First-principles data

crystal & system & theory & remark & result \\
\hline
gaseous SiF3(OH) & name: trifluoro(hydroxy)silane & G0W0@ωB97X-D3(BJ)//ωB97X-D3(BJ) & not checked against measurements & binding energy of the occupied level numbered 8 from the HOMO, degenerate sets counted once 21.1 eV; binding energy of the occupied level numbered 9 from the HOMO, degenerate sets counted once 33.1 eV; binding energy of the occupied level numbered 10 from the HOMO, degenerate sets counted once 38.1 eV; binding energy of the occupied level numbered 11 from the HOMO, degenerate sets counted once 38.9 eV \\
gaseous ZnMe(NEtMe) & name: (ethylmethylamido)(methyl)zinc & G0W0@ωB97X-D3(BJ)//ωB97X-D3(BJ) & not checked against measurements & binding energy of the occupied level numbered 8 from the HOMO, degenerate sets counted once 14.2 eV; binding energy of the occupied level numbered 9 from the HOMO, degenerate sets counted once 14.8 eV; binding energy of the occupied level numbered 10 from the HOMO, degenerate sets counted once 15.2 eV; binding energy of the occupied level numbered 11 from the HOMO, degenerate sets counted once 15.6 eV; binding energy of the occupied level numbered 12 from the HOMO, degenerate sets counted once 16.6 eV; binding energy of the occupied level numbered 13 from the HOMO, degenerate sets counted once 16.6 eV \\
gaseous ZnMe2(NHMe2) & name: (dimethylamine)dimethylzinc & G0W0@ωB97X-D3(BJ)//ωB97X-D3(BJ) & not checked against measurements & binding energy of the occupied level numbered 8 from the HOMO, degenerate sets counted once 14.6 eV; binding energy of the occupied level numbered 9 from the HOMO, degenerate sets counted once 15.4 eV; binding energy of the occupied level numbered 10 from the HOMO, degenerate sets counted once 15.9 eV; binding energy of the occupied level numbered 11 from the HOMO, degenerate sets counted once 16.5 eV; binding energy of the occupied level numbered 12 from the HOMO, degenerate sets counted once 17.6 eV; binding energy of the occupied level numbered 13 from the HOMO, degenerate sets counted once 20.9 eV \\
gaseous BiBr3 & name: bismuth tribromide & G0W0@ωB97X-D3(BJ)//ωB97X-D3(BJ) & not checked against measurements & binding energy of the occupied level numbered 8 from the HOMO, degenerate sets counted once 24.8 eV \\